Computed values

Within r2SCAN+rVV10, a surface N atom (bonded to 3 Ti, and to Ti of the adsorbate; 0.1 Å above the adsorbate-free surface's top heavy atom) beside the adsorbed product of the step N-TiCl3* + H → N-TiCl2* + HCl (earlier: TiCl4 binds at N-H and loses Cl as HCl) on (111) face of TiN with NH filling all positions of the missing next nitrogen layer (surface concentration Γ = 1.08 nm⁻²) (remark: an idealized termination; the product may have lower forms) is found to have a shortest N–Ti bond length of 2.03 Å, a longest N–Ti bond of 2.10 Å and a distance from surface N to the bonded Ti atom of the adsorbate of 1.83 Å.